formula; space group; system; method; distance from the P atom to its nearest neighbour, As (charge +2) [Å]; displacement of the P atom from the lattice site (charge +2) [Å]; distance from the P atom to its nearest neighbour, As (charge 0) [Å]; displacement of the P atom from the lattice site (charge 0) [Å]; distance from the P atom to its nearest neighbour, As (charge -1) [Å]; displacement of the P atom from the lattice site (charge -1) [Å]
luzonite Ga3AlAs4; P-43m; P_Ga center, an ordered alloy; HSE06 hybrid DFT; 2.37; 0.01; 2.48; 0.00; 2.37; 1.17